Calculations on the reaction of HF with GeH2(GeH3)2 in water to give GeH2F(GeH3) and GeH4 (1 mol dm⁻³ in pure water, undissociated forms, no explicit solvent) with LC-ωPBE-D3(BJ)/SMD//B3LYP-D4 (remark: checked against only a few measurements; the continuum hydrates HF too weakly) yield a ΔG of reaction (25 °C) of -20.6 kJ mol⁻¹.
With DLPNO-CCSD(T)/CBS//B3LYP-D4 plus ωB97M-V/SMD solvation, we obtain for the reaction of HOCl with GeH2(GeH3)2 in water to give HCl and GeH(OH)(GeH3)2 (1 mol dm⁻³ in pure water, undissociated forms, no explicit solvent) (remark: checked against only a few measurements) a ΔG of reaction (25 °C) of -270.2 kJ mol⁻¹.
With PBE0-D3(BJ)/SMD//B3LYP-D4, we obtain for the reaction of H3PO4 with Si(OH)3(OBF2) in water to give P(O)(OH)2(OBF2) and Si(OH)4 (1 mol dm⁻³ in pure water, undissociated forms, no explicit solvent) (remark: checked against only a few measurements) a ΔG of reaction (25 °C) of 18.5 kJ mol⁻¹.
Calculations on the aqueous reaction Si(OH)3(OCH2CH3) + HF → CH3CH2OH + SiF(OH)3 (undissociated molecules at 1 mol/L in pure water, no explicit solvent) with LC-ωPBE-D3(BJ)/SMD//B3LYP-D4 (remark: checked against only a few measurements; the continuum hydrates HF too weakly) yield a ΔG of reaction (25 °C) of -41.9 kJ mol⁻¹.
With r2SCAN-D4/SMD//B3LYP-D4, we obtain for the transformation of H3PO4 plus SiCl(SiH3)3 into HCl plus Si(SiH3)3(OP(O)(OH)2) under aqueous conditions (1 mol dm⁻³ in pure water, undissociated forms, no explicit solvent) (remark: checked against only a few measurements) a ΔG of reaction (25 °C) of 24.6 kJ mol⁻¹.
Calculations on the reaction of HF with Si(OH)3(SiH3) in water to give SiF(OH)3 and SiH4 (1 mol dm⁻³ in pure water, undissociated forms, no explicit solvent) with r2SCAN-D4/SMD//B3LYP-D4 (remark: checked against only a few measurements; the continuum hydrates HF too weakly) yield a ΔG of reaction (25 °C) of -160.7 kJ mol⁻¹.
Calculations on the reaction of HF with Ga(OH)2(PH2)(H2O) in water to give PH3 and GaF(OH)2(H2O) (1 mol dm⁻³ in pure water, undissociated forms, no explicit solvent) with PBE0-D3(BJ)/SMD//B3LYP-D4 (remark: checked against only a few measurements; the continuum hydrates HF too weakly) yield a ΔG of reaction (25 °C) of -49.2 kJ mol⁻¹.
With ωB97M-V/C-PCM//B3LYP-D4, we obtain for the reaction of Br2 with InCl2(SbH2)(H2O) in water to give SbH2Br and InBrCl2(H2O) (1 mol dm⁻³ in pure water, undissociated forms, no explicit solvent) (remark: checked against only a few measurements) a ΔG of reaction (25 °C) of -205.5 kJ mol⁻¹.
Calculations on the aqueous reaction Si(OH)2(OSiH3)(CH(CH3)2) + HF → SiF(OH)2(CH(CH3)2) + SiH3(OH) (1 mol dm⁻³ in pure water, undissociated forms, no explicit solvent) with ωB97M-V/C-PCM//B3LYP-D4 (remark: checked against only a few measurements) yield a ΔG of reaction (25 °C) of -28.6 kJ mol⁻¹.
Calculations on the aqueous reaction Si(OH)3(NHBH2) + H2O → BH2(NH2) + Si(OH)4 (undissociated molecules at 1 mol/L in pure water, no explicit solvent) with DLPNO-CCSD(T)/CBS//B3LYP-D4 plus ωB97M-V/SMD solvation (remark: checked against only a few measurements) yield a ΔG of reaction (25 °C) of -55.9 kJ mol⁻¹.
With ωB97M-V/C-PCM//B3LYP-D4, we obtain for the reaction of HF with Si(OH)2(NHSiH3)2 in water to give SiH3(NH2) and SiF(OH)2(NHSiH3) (1 mol dm⁻³ in pure water, undissociated forms, no explicit solvent) (remark: checked against only a few measurements) a ΔG of reaction (25 °C) of -73.4 kJ mol⁻¹.
Calculations on the aqueous reaction H2O2 + SiH(SiH3)3 → Si(OOH)(SiH3)3 + H2 (undissociated molecules at 1 mol/L in pure water, no explicit solvent) with ωB97M-V/C-PCM//B3LYP-D4 (remark: checked against only a few measurements) yield a ΔG of reaction (25 °C) of -28.1 kJ mol⁻¹.
Calculations on the reaction of Si(OH)2(CH3)(OSiH3) with H2O in water to give Si(OH)3(CH3) and SiH3(OH) (1 mol dm⁻³ in pure water, undissociated forms, no explicit solvent) with r2SCAN-D4/SMD//B3LYP-D4 (remark: checked against only a few measurements) yield a ΔG of reaction (25 °C) of 4.0 kJ mol⁻¹.
Calculations on the reaction of H2O with SiH2(OH)(PH2) in water to give SiH2(OH)2 and PH3 (1 mol dm⁻³ in pure water, undissociated forms, no explicit solvent) with r2SCAN-D4/SMD//B3LYP-D4 (remark: checked against only a few measurements) yield a ΔG of reaction (25 °C) of -83.2 kJ mol⁻¹.
Calculations on the aqueous-phase reaction between HCl and Nb(O)(OH)2(NHNb(O)(OH)2) producing Nb(O)(OH)2(NH2) and Nb(O)Cl(OH)2 (1 mol dm⁻³ in pure water, undissociated forms, no explicit solvent) with r2SCAN-D4/SMD//B3LYP-D4 (remark: checked against only a few measurements) yield a ΔG of reaction (25 °C) of -89.8 kJ mol⁻¹.
With PBE0-D3(BJ)/SMD//B3LYP-D4, we obtain for the aqueous reaction HBr + Ga(OH)2(NH2)(H2O) → NH3 + GaBr(OH)2(H2O) (undissociated molecules at 1 mol/L in pure water, no explicit solvent) (remark: checked against only a few measurements) a ΔG of reaction (25 °C) of -34.4 kJ mol⁻¹.
Calculations on the aqueous reaction HBr + Te(GeH3)(GeH2OH) → TeH(GeH3) + GeH2Br(OH) (undissociated molecules at 1 mol/L in pure water, no explicit solvent) with PBE0-D3(BJ)/SMD//B3LYP-D4 (remark: checked against only a few measurements) yield a ΔG of reaction (25 °C) of -23.8 kJ mol⁻¹.
With ωB97M-V/C-PCM//B3LYP-D4, we obtain for the aqueous reaction CH3C(O)OOH + GeH2(SiH3)2 → CH3COOH + GeH2(SiH3)(OSiH3) (undissociated molecules at 1 mol/L in pure water, no explicit solvent) (remark: checked against only a few measurements) a ΔG of reaction (25 °C) of -417.9 kJ mol⁻¹.
With r2SCAN-D4/SMD//B3LYP-D4, we obtain for the reaction of CH3C(O)OOH with SiHF2(GeH3) in water to give CH3COOH and SiF2(OH)(GeH3) (1 mol dm⁻³ in pure water, undissociated forms, no explicit solvent) (remark: checked against only a few measurements) a ΔG of reaction (25 °C) of -443.1 kJ mol⁻¹.
Calculations on the reaction of H2O with SiH2(OH)(SiH3) in water to give SiH2(OH)2 and SiH4 (1 mol dm⁻³ in pure water, undissociated forms, no explicit solvent) with r2SCAN-D4/SMD//B3LYP-D4 (remark: checked against only a few measurements) yield a ΔG of reaction (25 °C) of -112.8 kJ mol⁻¹.
With r2SCAN-D4/SMD//B3LYP-D4, we obtain for HBr(aq) + Zn(OH)(OZn(OH)(H2O)2)(H2O)2(aq) → ZnBr(OH)(H2O)2(aq) + Zn(OH)2(H2O)2(aq) (1 mol dm⁻³ in pure water, undissociated forms, no explicit solvent) (remark: checked against only a few measurements) a ΔG of reaction (25 °C) of -56.0 kJ mol⁻¹.
Calculations on the aqueous-phase reaction between HCl and Sn(OH)3(NHSn(OH)3) producing Sn(OH)3(NH2) and SnCl(OH)3 (1 mol dm⁻³ in pure water, undissociated forms, no explicit solvent) with ωB97M-V/SMD//B3LYP-D4 (remark: checked against only a few measurements) yield a ΔG of reaction (25 °C) of -72.8 kJ mol⁻¹ and an electronic reaction energy of -65.6 kJ mol⁻¹.
Calculations on the reaction of HCl with In(OH)2(SbH2)(H2O) in water to give InCl(OH)2(H2O) and SbH3 (1 mol dm⁻³ in pure water, undissociated forms, no explicit solvent) with ωB97M-V/SMD//B3LYP-D4 (remark: checked against only a few measurements) yield a ΔG of reaction (25 °C) of -35.5 kJ mol⁻¹ and an electronic reaction energy of -30.0 kJ mol⁻¹.
Calculations on the reaction of SiF3(N(SiH3)2) with H2O in water to form SiF3(OH) and SiH3(NHSiH3) (1 mol dm⁻³ in pure water, undissociated forms, no explicit solvent) with ωB97M-V/C-PCM//B3LYP-D4 (remark: checked against only a few measurements) yield a ΔG of reaction (25 °C) of -42.2 kJ mol⁻¹.